{"compound": "wurtzite-type Ga₀.₆₇Sc₀.₃₃N(0001) capacitor with N-terminated ZrN(111) electrodes at zero bias", "system": "ordered-alloy slab of 8 cation planes, minority cations forming zigzag chains, NaCl-structure ZrN strained to fit the slab, abrupt single-domain approximation, interface where the polarization points out of the slab", "method": "r²SCAN+rVV10", "remark": "not checked against measurements; an electrode reconstructed", "areal density of contacts from the film's Ga to the electrode's Zr [per nm²]": 21.1, "shortest length of contacts from the film's Ga to the electrode's Zr [Å]": 3.49, "mean length of contacts from the film's Ga to the electrode's Zr [Å]": 3.50, "areal density of contacts from the film's Sc to the electrode's Zr [per nm²]": 10.6, "shortest length of contacts from the film's Sc to the electrode's Zr [Å]": 3.60, "mean length of contacts from the film's Sc to the electrode's Zr [Å]": 3.61}